Relaxed structures from a DFT study of these cases:
- an O vacancy with added H near the interface of Al2O3 on GaN(0001)
- an O vacancy near the interface of Al2O3 on GaN(0001)

They can include metastable forms and reference structures, such as a clean host or a free molecule. Learned potentials proposed many of the starting structures, and made any amorphous part.

A periodic cell (Al52Ga75H5N75O78, net moment 1 μB), relaxed in r2SCAN:
285
Lattice="11.4785 0 0 -0.4415 11.47 0 -0.3313 -0.3754 23.6772" pbc="T T T"
N 7.86 5.494 0.033
N 0.794 10.082 0.029
N 8.739 2.454 0.105
N 2.525 4.002 0.059
N 10.95 4.782 0.128
N 6.961 8.551 0.146
N 6.537 0.168 0.222
N 0.334 1.685 0.182
N 4.748 6.261 0.166
N 1.682 7.057 0.245
N 3.901 9.357 0.184
N 10.042 7.829 0.289
N 9.155 10.887 0.281
Ga 5.157 1.48 0.666
Ga 2.158 2.193 0.69
Ga 7.352 3.735 0.672
Ga 4.309 4.462 0.743
Ga 2.544 10.623 0.74
Ga 8.296 0.729 0.845
Ga 10.472 3.003 0.769
Ga 1.227 5.237 0.794
Ga 9.571 6.001 0.805
Ga 6.554 6.747 0.771
Ga 3.479 7.566 0.817
Ga 0.341 8.352 0.829
Ga 5.666 9.825 0.82
Ga 10.968 11.334 0.792
Ga 8.682 9.082 0.883
N 5.183 1.443 2.654
N 2.11 2.204 2.659
N 10.497 2.972 2.715
N 7.392 3.73 2.669
N 4.305 4.489 2.704
N 1.226 5.263 2.734
N 6.528 6.787 2.727
N 2.539 10.623 2.701
N 10.952 11.376 2.731
N 8.283 0.694 2.769
N 9.608 6.016 2.75
N 3.435 7.561 2.75
N 0.351 8.329 2.761
N 8.719 9.091 2.802
N 5.647 9.856 2.754
Ga 3.429 0.939 3.333
Ga 5.637 3.216 3.329
Ga 6.503 0.186 3.362
Ga 0.352 1.7 3.35
Ga 8.722 2.486 3.368
Ga 2.547 3.977 3.355
Ga 10.94 4.75 3.38
Ga 7.836 5.499 3.361
Ga 4.76 6.271 3.356
Ga 1.67 7.043 3.389
Ga 10.055 7.804 3.387
Ga 6.952 8.569 3.403
Ga 3.868 9.356 3.365
Ga 0.793 10.112 3.394
Ga 9.174 10.886 3.389
N 6.512 0.183 5.31
N 3.421 0.942 5.29
N 0.344 1.701 5.305
N 8.734 2.473 5.323
N 5.639 3.227 5.289
N 2.538 3.986 5.312
N 10.939 4.752 5.33
N 7.843 5.518 5.311
N 4.756 6.29 5.308
N 1.661 7.043 5.333
N 10.057 7.809 5.334
N 6.96 8.588 5.342
N 3.866 9.356 5.312
N 0.78 10.109 5.334
N 9.175 10.885 5.332
Ga 5.182 1.45 5.942
Ga 4.311 4.502 5.928
Ga 3.429 7.568 5.947
Ga 11.381 -0.078 5.971
Ga 8.281 0.684 5.959
Ga 2.1 2.205 5.967
Ga 10.503 2.969 5.973
Ga 7.4 3.74 5.954
Ga 1.22 5.261 5.982
Ga 9.607 6.023 5.962
Ga 6.526 6.797 5.953
Ga 0.341 8.322 5.979
Ga 8.739 9.096 5.966
Ga 5.63 9.872 5.958
Ga 2.545 10.632 5.955
N -0.094 -0.081 7.916
N 8.282 0.676 7.911
N 5.171 1.456 7.888
N 2.092 2.207 7.928
N 10.509 2.963 7.932
N 7.405 3.745 7.904
N 4.308 4.516 7.874
N 1.21 5.262 7.949
N 9.603 6.02 7.91
N 6.537 6.819 7.899
N 3.423 7.576 7.893
N 0.344 8.319 7.928
N 8.755 9.1 7.911
N 5.627 9.887 7.906
N 2.539 10.635 7.896
Ga 8.731 2.457 8.537
Ga 5.626 3.235 8.507
Ga 2.562 3.988 8.545
Ga 4.763 6.307 8.495
Ga 6.974 8.624 8.52
Ga 3.856 9.365 8.533
Ga 6.502 0.209 8.558
Ga 3.419 0.933 8.566
Ga 0.337 1.676 8.607
Ga 10.905 4.755 8.582
Ga 7.84 5.534 8.561
Ga 1.672 7.057 8.573
Ga 10.057 7.795 8.566
Ga 0.784 10.109 8.565
Ga 9.186 10.886 8.568
N 5.622 3.251 10.438
N 4.781 6.329 10.421
N 6.473 0.263 10.512
N 3.399 0.93 10.519
N 8.732 2.458 10.475
N 2.593 3.984 10.51
N 7.811 5.535 10.529
N 1.695 7.029 10.547
N 10.043 7.762 10.507
N 6.982 8.68 10.456
N 3.845 9.377 10.474
N 0.797 10.098 10.498
N 9.205 10.896 10.518
N 0.328 1.652 10.596
N 10.878 4.751 10.564
Ga 7.385 3.72 11.046
Ga 1.22 5.233 11.044
Ga 10.467 2.935 11.134
Ga 4.374 4.563 11.064
Ga 6.513 6.88 11.075
Ga 3.473 7.593 11.096
Ga 8.778 9.116 11.086
Ga 5.617 9.933 11.065
Ga 8.271 0.676 11.176
Ga 5.121 1.526 11.175
Ga 2.108 2.208 11.16
Ga 0.337 8.314 11.238
Ga 2.523 10.615 11.178
Ga -0.076 -0.18 11.267
Ga 9.544 6.035 11.258
H 8.313 0.616 12.711
O 6.611 7.399 12.845
O 7.305 3.322 12.865
O 4.826 4.767 12.909
O 1.133 4.927 12.875
O 3.902 7.504 12.899
O 9.104 8.973 12.937
O 5.317 10.022 12.881
O 4.703 1.95 12.973
O 1.826 2.331 13.007
O 10.394 2.942 13.082
O 9.082 6.143 13.137
O -0.289 10.765 13.1
O 2.536 10.809 13.065
H 0.451 7.563 13.624
Al 8.17 7.673 13.68
Al 5.617 3.294 13.751
Al 0.535 3.459 13.789
Al 5.31 8.414 13.808
Al 8.723 2.885 13.878
Al 4.121 6.06 13.904
Al 4.131 10.918 13.957
Al 0.959 6.153 14.131
Al 10.472 9.36 14.137
Al 1.132 11.135 14.283
Al 2.953 2.329 14.408
O 8.656 1.331 14.773
O 2.587 6.016 14.814
O -0.274 5.068 14.883
Al 9.382 5.718 14.907
O 6.978 8.649 14.859
O 5.558 0.478 15.012
O 4.167 3.544 14.995
O 4.26 9.437 14.979
O 5.125 6.881 15.063
O 9.638 7.648 15.095
O 0.441 0.746 15.227
O 3.1 0.671 15.168
O 6.665 2.973 15.229
O 8.941 4.025 15.157
O 0.654 9.588 15.174
O 1.462 3.058 15.312
O 9.404 10.308 15.275
Al 10.158 0.561 15.402
Al 7.03 1.186 15.609
O 7.555 5.965 15.681
Al 7.925 9.669 15.973
Al 6.518 7.337 16.132
Al 7.458 4.234 16.276
Al 4.513 0.836 16.503
Al 2.515 6.48 16.511
Al 0.695 2.002 16.637
O 7.229 11.111 16.595
Al 4.336 3.928 16.721
Al -0.117 5.094 16.674
O 0.791 6.573 16.718
Al 4.094 9.174 16.667
O 10.353 1.552 16.83
O 2.63 8.211 16.809
Al 0.965 8.993 16.828
O 9.769 5.84 16.958
Al 9.597 7.617 17.003
O 7.961 8.293 17.098
O 6.144 1.467 17.223
O 3.801 2.342 17.287
O 5.914 4.514 17.358
O 5.339 8.06 17.358
O 10.76 8.883 17.419
O 0.156 3.605 17.518
O 3.226 5.178 17.45
O 4 10.759 17.474
O 8.515 3.842 17.762
Al 9.518 2.458 18.048
Al 7.119 0.385 18.106
O 1.53 1.384 18.133
O 1.541 9.813 18.426
Al 9.058 5.375 18.698
O 8.491 1.182 18.768
Al 3.297 2.299 18.98
O 9.681 7.222 19.007
Al 5.074 7.675 19.071
Al 10.273 9.303 19.1
Al 1.543 -0.056 19.178
Al 5.888 4.632 19.187
O 5.909 10.799 19.278
O -0.627 11.021 19.28
Al 0.323 3.474 19.384
O 2.152 3.657 19.408
O 10.711 4.967 19.422
Al 2.931 5.309 19.382
O 4.649 6.01 19.42
O 1.653 6.631 19.407
O 3.741 8.806 19.417
O 8.687 10.124 19.353
Al 4.1 10.642 19.376
O 10.561 2.211 19.485
O 3.4 0.579 19.605
Al 1.935 8.438 19.631
Al 9.874 0.5 19.68
O 4.814 3.261 19.666
O 7.529 5.205 19.7
Al -0.212 6.667 19.827
O 6.502 8.095 19.938
Al 7.122 9.685 19.868
O 0.107 8.498 20.072
O 1.582 -0.307 21.119
O 6.735 2.075 21.332
O 0.521 3.625 21.31
O 3.036 5.152 21.302
O 3.977 10.605 21.331
O 9.334 0.629 21.409
O 3.406 2.274 21.543
O 5.801 4.765 21.53
O 2.035 8.624 21.457
Al 5.242 2.93 21.552
O 8.959 3.854 21.574
Al 7.596 5.127 21.65
O 10.774 6.309 21.557
O 7.248 9.756 21.636
Al 3.161 0.444 21.671
O 8.017 6.916 21.722
O 4.83 7.637 21.737
O 10.026 9.256 21.738
Al 2.232 3.639 21.839
Al 0.475 9.577 21.762
Al 8.347 2.128 21.898
Al 10.6 4.512 21.932
Al 6.63 8.068 21.89
Al 4.478 5.892 21.985
Al 3.656 8.987 22.011
Al 9.622 7.522 22.143
Al 8.769 10.475 22.142
H -0.023 1.291 22.838
H 6.242 -0.237 22.879
H 1.353 6.709 22.902
N 3.089 0.505 23.642
N 5.26 2.86 23.64

A periodic cell (Al52Ga75H5N75O78, charge +1), relaxed in r2SCAN:
285
Lattice="11.4785 0 0 -0.4415 11.47 0 -0.3313 -0.3754 23.6772" pbc="T T T"
N 2.543 3.994 0.042
N 0.805 10.085 0.028
N 8.764 2.458 0.126
N 7.886 5.493 0.067
N 6.553 0.172 0.236
N 0.349 1.684 0.194
N 10.974 4.771 0.181
N 4.763 6.271 0.195
N 6.975 8.556 0.161
N 3.925 9.371 0.207
N 1.705 7.056 0.255
N 10.06 7.833 0.255
N 9.172 10.893 0.271
Ga 5.171 1.477 0.673
Ga 2.171 2.193 0.695
Ga 7.376 3.734 0.696
Ga 4.321 4.467 0.749
Ga 2.553 10.627 0.742
Ga 10.493 2.993 0.803
Ga 1.26 5.235 0.809
Ga 9.597 6.017 0.819
Ga 6.575 6.752 0.788
Ga 3.494 7.578 0.833
Ga 0.352 8.35 0.818
Ga 5.688 9.829 0.842
Ga 10.981 11.33 0.795
Ga 8.316 0.727 0.852
Ga 8.707 9.081 0.871
N 5.195 1.435 2.662
N 2.124 2.196 2.668
N 10.515 2.96 2.743
N 7.408 3.721 2.686
N 4.316 4.482 2.711
N 1.248 5.253 2.748
N 6.543 6.779 2.744
N 2.551 10.615 2.707
N 10.968 11.365 2.738
N 8.3 0.684 2.778
N 9.628 6.012 2.764
N 3.448 7.556 2.765
N 0.366 8.319 2.758
N 8.739 9.082 2.799
N 5.662 9.847 2.773
Ga 3.441 0.928 3.339
Ga 5.648 3.208 3.333
Ga 6.519 0.178 3.365
Ga 0.37 1.685 3.363
Ga 8.737 2.473 3.377
Ga 2.562 3.965 3.367
Ga 10.959 4.743 3.389
Ga 7.855 5.493 3.367
Ga 4.772 6.265 3.362
Ga 1.684 7.036 3.396
Ga 10.075 7.799 3.394
Ga 6.973 8.561 3.406
Ga 3.88 9.348 3.374
Ga 0.806 10.097 3.396
Ga 9.192 10.874 3.391
N 6.524 0.164 5.315
N 3.431 0.92 5.301
N 0.358 1.677 5.322
N 8.746 2.455 5.331
N 5.648 3.212 5.295
N 2.548 3.967 5.326
N 10.954 4.734 5.343
N 7.859 5.503 5.319
N 4.764 6.273 5.319
N 1.672 7.021 5.345
N 10.076 7.792 5.345
N 6.976 8.571 5.349
N 3.875 9.332 5.326
N 0.793 10.082 5.343
N 9.194 10.865 5.338
Ga 8.296 0.662 5.949
Ga 5.196 1.432 5.936
Ga 7.412 3.724 5.947
Ga 4.319 4.485 5.932
Ga 6.536 6.779 5.948
Ga 2.114 2.185 5.974
Ga 10.516 2.95 5.973
Ga 1.233 5.243 5.994
Ga 9.623 6.007 5.965
Ga 3.433 7.545 5.962
Ga 0.359 8.297 5.996
Ga 8.756 9.075 5.966
Ga 5.641 9.851 5.954
Ga 2.554 10.606 5.96
Ga -0.52 11.365 5.979
N -0.068 -0.121 7.936
N 8.294 0.644 7.902
N 5.186 1.432 7.885
N 2.106 2.177 7.944
N 10.517 2.936 7.939
N 7.412 3.722 7.899
N 4.309 4.493 7.883
N 9.618 5.998 7.918
N 6.541 6.792 7.897
N 3.416 7.539 7.921
N 8.771 9.071 7.916
N 5.632 9.855 7.907
N 2.544 10.595 7.908
N 1.219 5.229 7.969
N 0.365 8.277 7.956
Ga 6.516 0.178 8.535
Ga 3.438 0.891 8.544
Ga 8.732 2.426 8.517
Ga 5.633 3.216 8.488
Ga 7.852 5.511 8.542
Ga 4.77 6.281 8.497
Ga 6.986 8.594 8.5
Ga 3.864 9.328 8.538
Ga 0.344 1.647 8.595
Ga 2.568 3.962 8.557
Ga 10.914 4.729 8.589
Ga 1.673 7.004 8.625
Ga 10.072 7.77 8.574
Ga 0.803 10.059 8.593
Ga 9.197 10.86 8.556
N 5.623 3.235 10.427
N 4.782 6.299 10.43
N 6.998 8.643 10.435
N 6.482 0.223 10.493
N 3.43 0.868 10.502
N 8.714 2.418 10.454
N 2.597 3.938 10.539
N 7.824 5.514 10.51
N 10.069 7.745 10.522
N 3.855 9.326 10.487
N 9.216 10.876 10.505
N 0.333 1.621 10.599
N 10.866 4.715 10.576
N 1.681 6.94 10.64
N 0.821 10.007 10.551
Ga 7.394 3.704 11.004
Ga 5.638 9.888 11.028
Ga 5.149 1.498 11.104
Ga 2.132 2.141 11.089
Ga 10.439 2.901 11.106
Ga 4.373 4.54 11.063
Ga 6.526 6.849 11.051
Ga 3.473 7.547 11.119
Ga 8.781 9.1 11.066
Ga 8.277 0.642 11.172
Ga 1.189 5.117 11.169
Ga 9.549 6.014 11.246
Ga 2.554 10.569 11.202
Ga -0.505 11.246 11.242
Ga 0.337 8.235 11.262
H 8.254 0.559 12.705
O 7.292 3.38 12.838
O 6.639 7.337 12.825
O 4.736 2.036 12.92
O 1.008 4.363 12.888
O 4.764 4.786 12.932
O 3.899 7.518 12.928
H 0.236 8.138 12.866
O 9.071 9.026 12.914
O 5.411 9.958 12.858
O 1.974 1.873 12.972
O 10.29 2.682 13.036
O 9.142 6.174 13.117
O -0.237 10.739 13.061
O 2.636 10.763 13.118
Al 8.191 7.682 13.649
Al 0.48 2.516 13.708
Al 5.658 3.398 13.74
Al 5.381 8.343 13.789
Al 8.662 2.908 13.887
Al 4.077 6.085 13.93
Al 4.246 10.763 13.939
Al 3.346 2.064 14.122
Al 10.457 9.408 14.112
Al 1.149 11.158 14.268
Al 1.194 4.871 14.508
O 8.522 1.358 14.767
O 6.998 8.637 14.81
O 0.263 1.025 14.853
Al 9.484 5.769 14.861
O 2.56 5.892 14.87
O 5.384 0.574 14.964
O 4.157 3.426 15.003
O 9.667 7.753 15.026
O 4.424 9.398 15.007
O 9 4.083 15.111
O 5.146 6.842 15.058
O 6.689 3.057 15.207
O 1.282 3.217 15.178
O -0.267 5.424 15.209
O 0.581 9.679 15.232
O 2.93 0.719 15.252
O 9.366 10.393 15.252
Al 10.046 0.656 15.355
Al 6.899 1.24 15.592
O 7.614 6.031 15.638
Al 7.855 9.75 15.904
Al 6.525 7.354 16.123
Al 7.508 4.317 16.262
Al 2.47 6.542 16.542
O 7.091 11.15 16.525
Al 4.357 0.874 16.555
Al 0.654 2.167 16.618
O 10.333 1.699 16.731
Al 4.303 3.929 16.728
O 2.656 8.268 16.664
Al 4.123 9.186 16.684
Al 9.543 7.801 16.838
Al 0.918 8.907 16.874
Al -0.199 5.358 17.02
O 9.666 6.083 17.132
O 0.802 6.812 17.062
O 7.923 8.399 17.06
O 6.054 1.507 17.198
O 5.912 4.547 17.325
O 3.739 2.393 17.402
O 5.348 8.045 17.361
O 0.29 3.734 17.512
O 3.197 5.212 17.453
O 10.683 8.929 17.493
O 3.981 10.774 17.462
O 8.55 3.953 17.752
O 1.382 1.241 17.914
Al 9.474 2.514 18.022
Al 7.061 0.425 18.071
O 1.548 9.771 18.423
O 8.48 1.2 18.684
Al 9.043 5.566 18.798
Al 1.499 -0.064 19.083
Al 5.093 7.685 19.082
Al 3.485 2.367 19.168
Al 5.934 4.672 19.154
Al 10.2 9.246 19.221
O 10.806 5.094 19.267
O 5.876 10.853 19.268
O -0.651 10.993 19.341
O 10.556 2.264 19.42
Al 0.347 3.517 19.372
Al 2.954 5.332 19.413
O 4.68 6.011 19.416
O 9.647 7.326 19.369
O 3.759 8.819 19.392
O 8.638 10.181 19.36
Al 4.07 10.658 19.366
O 3.361 0.598 19.55
O 2.203 3.635 19.459
O 1.718 6.647 19.534
Al 9.859 0.514 19.646
O 4.951 3.285 19.71
O 7.532 5.245 19.735
Al 1.967 8.459 19.675
Al -0.15 6.719 19.917
O 6.51 8.137 19.944
Al 7.082 9.748 19.893
O 0.169 8.531 20.129
O 1.59 -0.283 21.115
O 0.517 3.659 21.286
O 3.085 5.143 21.32
O 3.98 10.63 21.311
O 9.346 0.662 21.389
O 6.778 2.088 21.364
O 3.446 2.28 21.473
O 2.079 8.661 21.493
Al 5.311 2.964 21.618
O 8.992 3.88 21.586
O 5.826 4.787 21.602
O 10.813 6.268 21.605
Al 3.152 0.446 21.669
Al 7.607 5.141 21.706
O 4.843 7.653 21.743
O 10.014 9.274 21.701
O 7.228 9.794 21.659
Al 2.246 3.643 21.815
O 8.001 6.92 21.756
Al 0.499 9.606 21.756
Al 8.387 2.146 21.922
Al 6.64 8.089 21.902
Al 10.624 4.505 22.013
Al 4.499 5.91 22.021
Al 3.688 9.018 22.038
Al 9.628 7.521 22.086
Al 8.774 10.501 22.128
H -0.014 1.288 22.85
H 6.264 -0.238 22.893
H 1.381 6.704 22.912
N 3.103 0.515 23.638
N 5.278 2.862 23.658

A periodic cell (Al52Ga75H5N75O78, net moment 1 μB), relaxed in r2SCAN:
285
Lattice="11.4785 0 0 -0.4415 11.47 0 -0.3313 -0.3754 23.6772" pbc="T T T"
N 7.86 5.497 0.037
N 0.793 10.084 0.032
N 8.738 2.456 0.105
N 2.525 4.002 0.073
N 10.95 4.785 0.131
N 6.962 8.553 0.148
N 6.537 0.17 0.225
N 0.334 1.686 0.185
N 4.748 6.262 0.167
N 1.683 7.058 0.247
N 3.902 9.36 0.188
N 10.043 7.83 0.29
N 9.155 10.887 0.284
Ga 5.157 1.482 0.668
Ga 2.157 2.192 0.697
Ga 7.353 3.737 0.672
Ga 4.311 4.465 0.747
Ga 2.543 10.624 0.741
Ga 8.297 0.731 0.846
Ga 10.472 3.005 0.768
Ga 1.225 5.239 0.799
Ga 9.572 6.004 0.807
Ga 6.554 6.749 0.772
Ga 3.48 7.568 0.818
Ga 0.341 8.354 0.83
Ga 5.667 9.827 0.822
Ga 10.967 11.336 0.794
Ga 8.682 9.082 0.885
N 5.183 1.445 2.658
N 2.11 2.205 2.666
N 10.499 2.974 2.717
N 7.393 3.731 2.67
N 4.306 4.491 2.708
N 1.227 5.265 2.739
N 6.529 6.789 2.729
N 2.539 10.624 2.704
N 10.953 11.378 2.734
N 8.285 0.695 2.772
N 9.609 6.017 2.753
N 3.436 7.563 2.752
N 0.352 8.332 2.764
N 8.721 9.092 2.805
N 5.647 9.857 2.757
Ga 3.43 0.94 3.337
Ga 5.638 3.217 3.331
Ga 6.505 0.188 3.363
Ga 0.353 1.702 3.354
Ga 8.724 2.488 3.368
Ga 2.548 3.978 3.357
Ga 10.941 4.751 3.383
Ga 7.837 5.5 3.361
Ga 4.761 6.273 3.357
Ga 1.672 7.045 3.391
Ga 10.057 7.805 3.388
Ga 6.953 8.57 3.403
Ga 3.868 9.358 3.366
Ga 0.794 10.114 3.397
Ga 9.176 10.888 3.39
N 6.515 0.185 5.312
N 3.422 0.943 5.295
N 0.346 1.701 5.31
N 8.737 2.475 5.323
N 5.641 3.229 5.291
N 2.539 3.987 5.314
N 10.941 4.752 5.334
N 7.845 5.519 5.311
N 4.758 6.291 5.309
N 1.663 7.044 5.336
N 10.059 7.81 5.336
N 6.962 8.589 5.343
N 3.865 9.358 5.314
N 0.781 10.111 5.338
N 9.18 10.886 5.335
Ga 5.184 1.452 5.944
Ga 4.312 4.503 5.929
Ga 3.432 7.57 5.947
Ga 11.385 -0.075 5.978
Ga 8.285 0.686 5.957
Ga 2.102 2.207 5.971
Ga 10.506 2.969 5.977
Ga 7.403 3.741 5.953
Ga 1.223 5.262 5.983
Ga 9.608 6.024 5.962
Ga 6.528 6.798 5.952
Ga 0.343 8.325 5.979
Ga 8.741 9.097 5.965
Ga 5.631 9.872 5.955
Ga 2.546 10.634 5.962
N -0.085 -0.078 7.928
N 8.289 0.677 7.908
N 5.173 1.457 7.89
N 2.094 2.21 7.932
N 10.515 2.962 7.937
N 7.41 3.745 7.903
N 4.309 4.517 7.874
N 9.605 6.021 7.91
N 6.539 6.819 7.897
N 3.427 7.578 7.893
N 0.345 8.322 7.929
N 8.757 9.101 7.912
N 5.628 9.885 7.902
N 2.538 10.638 7.906
N 1.214 5.263 7.95
Ga 6.509 0.207 8.548
Ga 8.735 2.458 8.539
Ga 5.63 3.238 8.504
Ga 4.765 6.306 8.494
Ga 6.975 8.623 8.514
Ga 3.859 9.367 8.534
Ga 3.42 0.94 8.574
Ga 0.345 1.68 8.621
Ga 2.565 3.989 8.552
Ga 10.907 4.756 8.582
Ga 7.841 5.533 8.559
Ga 1.676 7.059 8.563
Ga 10.057 7.795 8.562
Ga 0.787 10.107 8.575
Ga 9.19 10.888 8.567
N 5.628 3.256 10.432
N 4.78 6.328 10.421
N 6.986 8.677 10.45
N 6.487 0.253 10.493
N 3.398 0.94 10.528
N 8.739 2.46 10.478
N 2.592 3.993 10.518
N 7.813 5.538 10.525
N 1.694 7.041 10.532
N 10.051 7.764 10.505
N 3.846 9.379 10.476
N 0.796 10.079 10.52
N 9.211 10.896 10.516
N 0.341 1.656 10.617
N 10.881 4.755 10.56
Ga 7.389 3.723 11.049
Ga 1.221 5.245 11.043
Ga 10.473 2.941 11.144
Ga 4.377 4.561 11.071
Ga 6.513 6.88 11.072
Ga 3.475 7.591 11.092
Ga 8.777 9.118 11.081
Ga 5.624 9.932 11.059
Ga 8.276 0.677 11.173
Ga 5.147 1.517 11.156
Ga 2.119 2.224 11.199
Ga 0.334 8.302 11.182
Ga 2.53 10.625 11.183
Ga -0.076 -0.174 11.275
Ga 9.542 6.032 11.258
H 8.31 0.613 12.707
O 6.599 7.403 12.839
H 0.316 8.077 12.796
O 7.311 3.347 12.869
O 4.797 4.745 12.922
O 1.097 5.023 12.876
O 3.877 7.493 12.9
O 9.097 8.974 12.928
O 5.317 10.018 12.874
O 4.807 1.872 12.95
O 1.835 2.427 13.047
O 10.393 2.979 13.086
O 9.078 6.15 13.132
O -0.295 10.769 13.099
O 2.531 10.827 13.069
Al 5.608 3.264 13.746
Al 8.157 7.678 13.675
Al 0.506 3.563 13.816
Al 5.289 8.409 13.806
Al 8.721 2.897 13.88
Al 4.089 6.049 13.915
Al 4.144 10.944 13.935
Al 0.928 6.288 14.123
Al 10.468 9.355 14.128
Al 1.125 11.143 14.285
Al 2.852 2.367 14.523
O 8.648 1.337 14.766
O 2.56 5.993 14.838
O -0.274 5.096 14.883
Al 9.377 5.726 14.907
O 6.968 8.651 14.856
O 5.547 0.469 15.037
O 4.152 3.516 15.005
O 4.24 9.446 14.964
O 5.114 6.884 15.051
O 9.645 7.651 15.086
O 3.064 0.694 15.191
O 0.42 0.753 15.219
O 6.661 2.975 15.231
O 8.952 4.025 15.167
O 0.65 9.596 15.169
O 9.391 10.297 15.261
Al 10.137 0.547 15.395
O 1.388 3.091 15.372
Al 7.023 1.189 15.617
O 7.546 5.962 15.66
Al 7.915 9.668 15.976
Al 6.508 7.332 16.122
Al 7.463 4.234 16.279
Al 4.505 0.83 16.513
Al 2.478 6.451 16.538
O 7.235 11.119 16.601
Al 0.641 1.968 16.66
Al 4.35 3.923 16.731
Al -0.148 5.051 16.679
Al 4.072 9.162 16.651
O 2.598 8.198 16.799
Al 0.966 9.037 16.835
O 10.324 1.474 16.861
O 0.786 6.478 16.88
O 9.747 5.838 16.952
Al 9.603 7.616 17.004
O 7.96 8.284 17.09
O 6.136 1.467 17.232
O 3.794 2.34 17.292
O 5.326 8.056 17.348
O 5.924 4.517 17.363
O 10.763 8.89 17.415
O 0.029 3.547 17.54
O 3.249 5.171 17.465
O 3.985 10.746 17.47
O 8.514 3.837 17.768
Al 7.128 0.399 18.115
O 1.516 1.376 18.133
Al 9.552 2.471 18.056
O 1.544 9.823 18.434
Al 9.055 5.376 18.698
O 8.489 1.203 18.785
Al 3.288 2.303 18.983
O 9.689 7.227 19.002
Al 5.071 7.677 19.065
Al 10.267 9.296 19.103
Al 1.534 -0.053 19.192
Al 5.889 4.637 19.193
O 8.679 10.123 19.346
O 5.904 10.805 19.274
O -0.633 11.011 19.295
Al 0.308 3.469 19.41
O 2.131 3.659 19.388
O 10.704 4.966 19.437
Al 2.936 5.302 19.39
O 4.654 6.014 19.434
O 3.739 8.807 19.419
Al 4.094 10.643 19.369
O 10.564 2.196 19.521
O 1.673 6.63 19.454
O 3.395 0.584 19.605
Al 1.937 8.437 19.64
Al 9.865 0.495 19.684
O 4.802 3.272 19.668
O 7.53 5.21 19.703
Al -0.199 6.665 19.82
O 6.497 8.099 19.936
Al 7.114 9.69 19.868
O 0.11 8.497 20.071
O 1.579 -0.299 21.126
O 6.73 2.079 21.335
O 0.524 3.631 21.323
O 3.046 5.133 21.308
O 3.976 10.609 21.331
O 9.325 0.623 21.415
O 3.401 2.276 21.545
O 5.805 4.765 21.534
O 2.034 8.636 21.465
Al 5.238 2.935 21.554
O 8.958 3.856 21.579
O 10.776 6.314 21.558
O 7.244 9.756 21.637
Al 3.161 0.446 21.673
Al 7.598 5.129 21.651
O 8.017 6.919 21.723
O 4.829 7.639 21.743
O 10.025 9.258 21.738
Al 0.473 9.581 21.764
Al 8.345 2.128 21.895
Al 2.232 3.637 21.86
Al 10.598 4.519 21.934
Al 6.629 8.069 21.889
Al 4.48 5.893 21.984
Al 3.657 8.992 22.013
Al 9.623 7.524 22.143
Al 8.766 10.474 22.146
H -0.021 1.29 22.841
H 6.241 -0.234 22.881
H 1.351 6.71 22.904
N 3.089 0.507 23.646
N 5.258 2.862 23.644
